KYGeS4 (P21), neutral K monovacancy (V_K), 28-atom simulation cell, with respect to the elemental phases / MACE-MPA-0 (machine-learned potential) / ΔEf 2.82 eV
MnIn2SnO6 (R-3), neutral F interstitial defect (F_i), 30-atom simulation cell, with respect to the elemental phases / DFT-PBEsol (remark: not the ground state; doubtful: the cells may differ in a second way, such as a distortion that only some of them made, so their differences needn't come from the stated change) / ΔEf -3.11 eV
CdHgTe2 (P3121), neutral Cu interstitial defect (Cu_i), 36-atom simulation cell, with respect to the elemental phases / hybrid DFT (HSE06) (remark: doubtful: it includes the strain energy of another functional's geometry) / ΔEf 1.20 eV
KNa2LaCl6 (R3), neutral Cl monovacancy (V_Cl) (site 2 of 2), 30-atom simulation cell, with respect to the elemental phases / BLYP (remark: doubtful: it includes the strain energy of another functional's geometry) / ΔEf 4.21 eV